Computed values

Compound & Symmetry & System & Method & Remark & Result \\
\hline
ordered GaTe₀.₁₂₅Se₀.₅S₀.₃₇₅ & P3m1 & point defect Sn_Ga (site 1 of 8), on 1 of 24 sublattice sites & DFT-LDA & doubtful & total spin moment per cell 0.239 Bohr magnetons; max. atomic spin moment m_s 0.039 Bohr magnetons \\
Mg₅Sc₄ & I4/mmm & point defect Sc_Mg[0] (next to 8 Mg and 4 Sc), periodic cell with 27 atoms & r2SCAN+rVV10 & doubtful: the average over energy may be far from the value at the Fermi level itself, and can even change the other way & electronic DOS in a window of about ±0.4 eV centered on the Fermi energy 0.997 states/eV per atom \\
ordered PtS₀.₅Se₀.₇₅Te₀.₇₅ & Cm & two-dimensional structure, 1 layer thick & HISS & - & calculated direct band gap 1.313 eV \\
ilmenite-type MgSnO3 & R-3 & - & DFT (PBEsol) & - & shear modulus (VRH average) 78.69 GPa; Young's modulus (Voigt–Reuss–Hill average) 201.4 GPa; stiffness matrix element C11 289.0 GPa; stiffness matrix element C12 124.3 GPa; stiffness matrix element C13 83.69 GPa; stiffness matrix element C33 228.9 GPa \\
MnNiS₄ & - & point defect P_S (next to 1 Mn and 2 Ni) in a sheet, on 1 of 24 sublattice sites & DFT (PBEsol) & - & energy of substitution 0.83 eV \\
TlOCl & Pmmn & two-dimensional structure, 1 layer thick & HSE06+BSE & - & lowest direct exciton binding energy 0.957 eV; energy of the lowest optically active exciton 1.623 eV \\
Cs₂HgF₆ & Fm-3m & - & DFT-LDA & - & electronic DOS in a window of about ±0.4 eV centered on the Fermi energy 0.610 states/eV per atom \\
BaSn₅Te₆ & C2/m & point defect V_Sn[0] (site 1 of 3), 36-atom simulation cell, with respect to the elemental phases & DFT (PBEsol) & doubtful & formation enthalpy 1.11 eV \\
ZrSn₃Se₈ & P2/m & point defect Bi_Se (site 1 of 3), on 1 of 16 sublattice sites & PET-OMat-S+D3(BJ) (machine-learned potential) & - & energy of substitution 1.00 eV \\
PdAu₇Ag₄ & P-1 & point defect V_Au[0] (site 2 of 4), periodic cell with 24 atoms & HSE06 hybrid DFT & - & electronic DOS in a window of about ±0.4 eV centered on the Fermi energy 0.234 states/eV per atom \\
Co₃AgCu₂ & P3m1 & - & HSE06 hybrid DFT & - & net magnetic moment μ 0.95 μ_B/atom \\
CaMgN₁₂ & F222 & - & DFT (PBEsol) & doubtful: the cell and its end members may not have kept one structure & alloy formation enthalpy from the Fddd parent compounds CaN₆ and MgN₆ 23.66 meV/atom \\
ordered In₀.₆Ga₀.₄Te & I4/mmm & (110) slab, t_film = 12.1 Å & HSE12 & - & E_vac − E_F 4.56 eV \\
W₂SnTe₄Se₂ & P1 & - & rev-vdW-DF2 & - & calculated E_g 0.00 eV \\
Mn₃ReO₆ & P2₁/c & (010) slab, t_film = 5.2 Å & r2SCAN meta-GGA & not the ground state & IP 4.77 eV \\
YRu₂GeC & Cmcm & point defect Ru_Ge[0], periodic cell with 30 atoms & DFT (PBEsol) & - & electronic DOS in a window of about ±0.4 eV centered on the Fermi energy 0.504 states/eV per atom \\
A15 Cr3Pt & Pm-3n & - & HSE06 hybrid DFT & - & electronic DOS in a window of about ±0.4 eV centered on the Fermi energy 1.068 states/eV per atom \\
CsZnInCl₆ & P312 & - & DFT (PBEsol) & without LO-TO splitting & top zone-centre optical mode 270 cm^-1 \\
AuAgSb & F-43m & point defect V_Sb[0], 24-atom simulation cell, with respect to the elemental phases & DFT (PBEsol) & - & formation enthalpy 1.87 eV \\
Bi₂SbTe & R-3m & (10-10) slab, t_film = 5.3 Å & HSE06 hybrid DFT & doubtful: it includes the strain energy of another functional's geometry & surface formation energy 0.16 J/m2 \\
L10 NiFe & P4/mmm & As substituting for Fe, 1 in 16 & r2SCAN+rVV10 & - & electronic DOS in a window of about ±0.4 eV centered on the Fermi energy 0.586 states/eV per atom; spin polarization near the Fermi level -51.76 %; total spin moment per cell 53.9 Bohr magnetons; max. atomic spin moment m_s 2.993 Bohr magnetons \\
21R-SiC & R3m & point defect Bi_Si (site 2 of 7), doped with 4.76% bismuth & MGGAC & doubtful & total spin moment per cell 0.449 Bohr magnetons; max. atomic spin moment m_s 0.042 Bohr magnetons \\
La2Pd3AuGa4 & P-4m2 & neutral Ga vacancy (site 2 of 3), 30-atom cell & DFT (PBEsol) & - & electronic DOS in a window of about ±0.4 eV centered on the Fermi energy 0.666 states/eV per atom \\
Rh₂Pd₃ & - & slab cut parallel to the (0001) plane, ≈11-Å-thick layer, film plane {111} in the underlying cubic frame, outermost Rh exchanged for Ru & PBEsol+SOC & - & electronic DOS in a window of about ±0.2 eV centered on the Fermi energy 1.498 states/eV per atom \\